First-principles data

According to hybrid DFT (HSE06), F on O's site next to Mg on Zr's site in monoclinic ZrO2 (P21/c) (charge 0, spin 1/2, on the O site with 3 Zr at a mean 2.09 Å, about C1 symmetry, nucleus: O with 3 Zr at 2.05 to 2.21 Å, 2.66 Å from the atom with the most spin) (remark: this charge is never the stable one) has an isotropic ¹⁷O hyperfine coupling a of -13.0 MHz, an axial ¹⁷O hyperfine coupling b (A∥ = a + 2b) of -10.2 MHz, a quadrupole coupling eQVzz/h of ¹⁷O of -1.38 MHz, a field-gradient asymmetry η of 0.87, a net spin on the atom (in its Voronoi cell) of 0.058 electrons and a net s spin on the atom (in its PAW sphere) of 0.002 electrons.
At the DD-PBE0 on HSE06 geometries level, Ag on Ga's site in β-Ga2O3 (C2/m) (charge -1, spin 1/2, on the Ga site with 6 O at a mean 2.00 Å, about C1 symmetry, nucleus: O with 2 Ga at 1.80 Å and 1 Ag at 2.08 Å, 2.08 Å from the atom with the most spin) shows an isotropic ¹⁷O hyperfine coupling a of -80.0 MHz, an axial ¹⁷O hyperfine coupling b (A∥ = a + 2b) of -15.7 MHz, a quadrupole coupling eQVzz/h of ¹⁷O of 7.08 MHz and a net spin on the atom (in its Voronoi cell) of 0.095 electrons.
At the DD-PBE0 on HSE06 geometries level, a Cu–Li defect pair (Cu$_\text{Zn}$–Li$_\text{i}$) in zinc oxide (ZnO) (charge +1, spin 1/2, about C1 symmetry, nucleus: O with 1 Cu at 1.96 Å and 3 Zn at 2.00 to 2.02 Å, 1.96 Å from the atom with the most spin) shows an isotropic ¹⁷O hyperfine coupling a of -34.4 MHz, an axial ¹⁷O hyperfine coupling b (A∥ = a + 2b) of -14.4 MHz, a quadrupole coupling eQVzz/h of ¹⁷O of -2.04 MHz and a net spin on the atom (in its Voronoi cell) of 0.080 electrons.
At the hybrid DFT (HSE06) level, Sb on La's site in hexagonal La2O3 (P-3m1) (charge +1, spin 1/2, about C3v symmetry, nucleus: O with 4 La at 2.35 to 2.48 Å, 3.99 Å from the atom with the most spin) (remark: this charge is never the stable one) shows an isotropic ¹⁷O hyperfine coupling a of -1.73 MHz, an axial ¹⁷O hyperfine coupling b (A∥ = a + 2b) of -1.20 MHz, a quadrupole coupling eQVzz/h of ¹⁷O of -0.58 MHz, a field-gradient asymmetry η of 0.00, a net spin on the atom (in its Voronoi cell) of 0.012 electrons and a net p spin on the atom (in its PAW sphere) of 0.006 electrons.